Calculated properties

Calculations on BaAc<sub>2</sub>Al<sub>2</sub>TiO<sub>9</sub> [Cmmm] with HSE06 hybrid DFT yield a calculated least direct gap of 4.03 eV and a calculated band gap with spin-orbit coupling of 3.91 eV. Calculations on Si<sub>9</sub>C<sub>9</sub>F [P-3m1] with HSE06 hybrid DFT yield a calculated least direct gap of 3.78 eV. Calculations on Na3In2V3O12 [Ia-3d] with HSE06 hybrid DFT yield a calculated least direct gap of 4.59 eV. Calculations on Be<sub>4</sub>TeS<sub>3</sub> [Pmn2<sub>1</sub>] with HSE06 hybrid DFT yield a calculated least direct gap of 3.97 eV, a density of 3.35 g/cm³ and an energy above competing phases of 67 meV/atom. Calculations on LiMg<sub>2</sub>AlTe<sub>4</sub> [Pmn2<sub>1</sub>] with HSE06 hybrid DFT yield a calculated least direct gap of 3.43 eV and a calculated band gap with spin-orbit coupling of 2.98 eV. With HSE06 hybrid DFT, we obtain for MgAlSnN<sub>3</sub> [Cc] a calculated least direct gap of 3.13 eV and a density of 4.67 g/cm³. With HSE06 hybrid DFT, we obtain for LiIn<sub>2</sub>AsTe<sub>2</sub> [I-4m2] a calculated least direct gap of 1.37 eV and a calculated band gap with spin-orbit coupling of 1.14 eV. With HSE06 hybrid DFT, we obtain for K<sub>6</sub>Au<sub>2</sub>PbO<sub>2</sub> [Fd-3m] a calculated least direct gap of 0.83 eV and a calculated band gap with spin-orbit coupling of 0.34 eV. Calculations on Bi<sub>3</sub>Mn<sub>2</sub>SbS<sub>8</sub> [Cm] with HSE06 hybrid DFT yield a calculated least direct gap of 1.94 eV. With HSE06 hybrid DFT, we obtain for In<sub>2</sub>B<sub>3</sub>N<sub>3</sub>Se<sub>3</sub> [P2] a calculated least direct gap of 2.19 eV, a calculated band gap with spin-orbit coupling of 2.19 eV, a density of 3.07 g/cm³ and an energy above competing phases of 19 meV/atom. With HSE06 hybrid DFT, we obtain for InAl<sub>3</sub>N<sub>4</sub> [P-43m] a calculated least direct gap of 3.78 eV and a calculated band gap with spin-orbit coupling of 3.75 eV. Calculations on Al3CrVSiO12 [P-1] with HSE06 hybrid DFT yield a calculated least direct gap of 2.63 eV.